{"compound": "LiFe(AsO4)F", "space_group": "P-1", "system": "element: Li", "method": "r2SCAN+U", "average binding energy of the Li atoms [eV per atom]": 5.54, "average voltage for complete lithium deintercalation [V]": 5.54, "volume change upon lithium uptake relative to the lithium-free structure [%]": 5.3, "E_hull of the fully Li-depleted phase (that phase excluded from the hull) [meV atom⁻¹]": 145, "voltage averaged over the extraction of all lithium [V]": 5.54}
{"compound": "LiV(PO4)F2", "space_group": "P-1", "system": "element: Li", "method": "r2SCAN+U", "average binding energy of the Li atoms [eV per atom]": 4.50, "average voltage for complete lithium deintercalation [V]": 4.50, "volume change upon lithium uptake relative to the lithium-free structure [%]": 15.0, "E_hull of the fully Li-depleted phase (that phase excluded from the hull) [meV atom⁻¹]": 46, "voltage averaged over the extraction of all lithium [V]": 4.50}
{"compound": "monoclinic LiFe2F6", "space_group": "P21", "system": "element: Li", "method": "r2SCAN+U", "average binding energy of the Li atoms [eV per atom]": 4.21, "average voltage for complete lithium deintercalation [V]": 4.21, "volume change upon lithium uptake relative to the lithium-free structure [%]": 0.5, "E_hull of the fully Li-depleted phase (that phase excluded from the hull) [meV atom⁻¹]": 98, "energy above the convex hull with all lithium removed [meV atom⁻¹]": 98}
{"compound": "O3-LiFeO2", "system": "element: Li", "method": "r2SCAN+U", "average binding energy of the Li atoms [eV per atom]": 4.25, "average voltage for complete lithium deintercalation [V]": 4.25, "volume change upon lithium uptake relative to the lithium-free structure [%]": 6.9, "E_hull of the fully Li-depleted phase (that phase excluded from the hull) [meV atom⁻¹]": 272, "voltage averaged over the extraction of all lithium [V]": 4.25}
{"compound": "rhombohedral LiMn2AsO6", "space_group": "R3", "system": "element: Li", "method": "r2SCAN+U", "average binding energy of the Li atoms [eV per atom]": 4.08, "average voltage for complete lithium deintercalation [V]": 4.08, "volume change upon lithium uptake relative to the lithium-free structure [%]": 5.7, "E_hull of the fully Li-depleted phase (that phase excluded from the hull) [meV atom⁻¹]": 74, "voltage averaged over the extraction of all lithium [V]": 4.08}
{"compound": "LiTiF4", "space_group": "I41/a", "system": "element: Li", "method": "r2SCAN+U", "average binding energy of the Li atoms [eV per atom]": 3.68, "average voltage for complete lithium deintercalation [V]": 3.68, "volume change upon lithium uptake relative to the lithium-free structure [%]": 9.8, "E_hull of the fully Li-depleted phase (that phase excluded from the hull) [meV atom⁻¹]": 102}
{"compound": "orthorhombic LiNiAsO4", "space_group": "Cmcm", "system": "element: Li", "method": "r2SCAN+U", "average binding energy of the Li atoms [eV per atom]": 4.92, "average voltage for complete lithium deintercalation [V]": 4.92, "volume change upon lithium uptake relative to the lithium-free structure [%]": 12.5, "E_hull of the fully Li-depleted phase (that phase excluded from the hull) [meV atom⁻¹]": 111, "voltage averaged over the extraction of all lithium [V]": 4.92}
{"compound": "monoclinic LiNiO2", "space_group": "C2/m", "system": "element: Li", "method": "r2SCAN+U", "average binding energy of the Li atoms [eV per atom]": 3.95, "average voltage for complete lithium deintercalation [V]": 3.95, "volume change upon lithium uptake relative to the lithium-free structure [%]": 8.6, "E_hull of the fully Li-depleted phase (that phase excluded from the hull) [meV atom⁻¹]": 133, "voltage averaged over the extraction of all lithium [V]": 3.95}
{"compound": "LiMn2O4", "space_group": "Imma", "system": "element: Li", "method": "r2SCAN+U", "average binding energy of the Li atoms [eV per atom]": 3.89, "average voltage for complete lithium deintercalation [V]": 3.89, "volume change upon lithium uptake relative to the lithium-free structure [%]": 7.3, "E_hull of the fully Li-depleted phase (that phase excluded from the hull) [meV atom⁻¹]": 67, "voltage averaged over the extraction of all lithium [V]": 3.89}
{"compound": "LiAl2Cr3O8", "space_group": "R3m", "system": "element: Li", "method": "r2SCAN+U", "average binding energy of the Li atoms [eV per atom]": 4.99, "average voltage for complete lithium deintercalation [V]": 4.99, "volume change upon lithium uptake relative to the lithium-free structure [%]": 1.8, "E_hull of the fully Li-depleted phase (that phase excluded from the hull) [meV atom⁻¹]": 128, "voltage averaged over the extraction of all lithium [V]": 4.99}
{"compound": "monoclinic LiMnSi2O6", "space_group": "C2/c", "system": "element: Li", "method": "r2SCAN+U", "average binding energy of the Li atoms [eV per atom]": 4.04, "average voltage for complete lithium deintercalation [V]": 4.04, "volume change upon lithium uptake relative to the lithium-free structure [%]": 5.7, "E_hull of the fully Li-depleted phase (that phase excluded from the hull) [meV atom⁻¹]": 91, "voltage averaged over the extraction of all lithium [V]": 4.04}
{"compound": "monoclinic Li2Fe2(PO4)(P2O7)", "space_group": "Cm", "system": "element: Li", "method": "r2SCAN+U", "average binding energy of the Li atoms [eV per atom]": 4.22, "average voltage for complete lithium deintercalation [V]": 4.22, "volume change upon lithium uptake relative to the lithium-free structure [%]": 2.9, "voltage averaged over the extraction of all lithium [V]": 4.22}
{"compound": "monoclinic LiCaNiF6", "space_group": "C2/c", "system": "element: Li", "method": "DFT-r2SCAN", "average binding energy of the Li atoms [eV per atom]": 5.60, "average voltage for complete lithium deintercalation [V]": 5.60, "volume change upon lithium uptake relative to the lithium-free structure [%]": 2.0, "E_hull of the fully Li-depleted phase (that phase excluded from the hull) [meV atom⁻¹]": 7, "voltage averaged over the extraction of all lithium [V]": 5.60}
{"compound": "orthorhombic LiNiVO4", "space_group": "Imma", "system": "element: Li", "method": "r2SCAN+U", "average binding energy of the Li atoms [eV per atom]": 4.78, "average voltage for complete lithium deintercalation [V]": 4.78, "E_hull of the fully Li-depleted phase (that phase excluded from the hull) [meV atom⁻¹]": 122, "voltage averaged over the extraction of all lithium [V]": 4.78, "energy above the convex hull with all lithium removed [meV atom⁻¹]": 122}
{"compound": "triclinic Li2Mn(SO4)F2", "space_group": "P-1", "system": "element: Li", "method": "DFT-r2SCAN", "average binding energy of the Li atoms [eV per atom]": 4.51, "average voltage for complete lithium deintercalation [V]": 4.51, "volume change upon lithium uptake relative to the lithium-free structure [%]": 15.9, "E_hull of the fully Li-depleted phase (that phase excluded from the hull) [meV atom⁻¹]": 94, "cathode specific energy vs. Li metal [Wh/kg]": 1191}
{"compound": "LiCuVF7", "space_group": "C2", "system": "element: Li", "method": "r2SCAN+U", "average binding energy of the Li atoms [eV per atom]": 5.54, "average voltage for complete lithium deintercalation [V]": 5.54, "volume change upon lithium uptake relative to the lithium-free structure [%]": 2.3, "E_hull of the fully Li-depleted phase (that phase excluded from the hull) [meV atom⁻¹]": 107, "voltage averaged over the extraction of all lithium [V]": 5.54}